{"formula": "isolated neutral Li–Rh atom pair", "case": "lowest-energy electronic state found", "xc": "scalar-relativistic r2SCAN", "HOMO energy at 0.1 Å [eV]": -5.38, "HOMO energy at 0.125 Å [eV]": -5.41, "HOMO energy at 0.15 Å [eV]": -5.44, "HOMO energy at 0.2 Å [eV]": -5.49, "HOMO energy at 0.25 Å [eV]": -5.49, "HOMO energy at 0.3 Å [eV]": -5.48}
{"formula": "a-In–Ga–Zn–O with cation ratio In:Ga:Zn = 1:1:2", "case": "O atom (bonded to 3 Ga; to 1 In and 3 Ga without the defect; 3.42 Å from the defect) at interstitial H (charge -1; as H on metal; nearest metals Zn at 1.7 Å, Zn at 1.7 Å, Ga at 2.5 Å, Zn at 3.0 Å and Ga at 3.2 Å)", "xc": "LAK on r2SCAN geometries", "remark": "such values missed their lab check; a learned potential made the glass; usually not the lowest form at this charge", "¹⁷O NMR quadrupolar coupling parameter C_Q [MHz]": -3.31}